Computed values

crystal; symmetry; system; functional; remark; heat of formation [eV atom⁻¹]
Co-Ag-Al compound Co4Ag3Al; #8; ferromagnetic order; r2SCAN; -; 0.08
Cu-Ga compound Cu3Ga; #225; -; LAK; -; -0.08
Sc-Rh-Cd-Al compound Sc2Rh4CdAl; #123; -; PBEsol; -; -0.86
Cs2SnCl2At2; #139; -; HSE06; -; -1.53
Hf4WS4Se6; #156; -; rev-vdW-DF2; -; -1.26
Y2Pt5Si2; P4/mmm; -; rev-vdW-DF2; -; -1.10
Pt-Rh-Cu compound Pt4RhCu5; #12; -; SevenNet-l3i5 (machine-learned potential); -; -0.11
KAsF4; #31; -; PBEsol; -; -2.29
Cr-Os-Co-Al compound CrOsCo4Al2; #166; -; r2SCAN; doubtful: it includes the strain energy of another functional's geometry; -0.23
Y-Hf-Ni compound Y4HfNi5; #123; -; PBEsol; -; -0.38
YSc2Ga2N5 (yttrium scandium gallium nitride); #160; -; r2SCAN; -; -1.29
HfPt3Si4; Pm; -; vdW-DF-cx; doubtful: it includes the strain energy of another functional's geometry; -0.59
ReV2S2Se4; #156; -; rev-vdW-DF2; -; -0.60
Si2HfVN4; #160; -; PBEsol; -; -0.82
NaMg2AlSe4; I-42m; -; r2SCAN; -; -1.33
aluminium monoselenide; #139; -; r2SCAN; -; -0.62